Simulation summary

| Formula | System | Functional | Remark | Desorption energy of the gaseous product [eV] |
|---|---|---|---|---|
| Nb(110) with a terrace F coverage of 0.8 nm⁻² | etch step *NbF3 + *F → NbF4(g) (the Nb is an adatom, and takes F from the terrace), 1.23 nm² surface cell | rev-vdW-DF2//r²SCAN+rVV10 | not checked against measurements; the open-shell product is less sure | 3.43 |
| amorphous SiO₂ with 4.1×10¹⁴ F atoms/cm² | etch step (*O)SiF3 + CF3(g) → *OCF3 + SiF3(g) (CF3• breaking the last Si-O back bond, from the O side; once the site has reacted with 1 HF), initial bond lengths at one Si site: Si–F 1.56, 1.56, 1.57 Å, Si–O 1.60 Å, cell area 1.45 nm² | rev-vdW-DF2//r²SCAN+rVV10 | not checked against measurements; includes a rearrangement after desorption; one patch of a glass that a learned potential made; one site of one small amorphous model; the surface is metastable, as it has a lower form | -0.24 |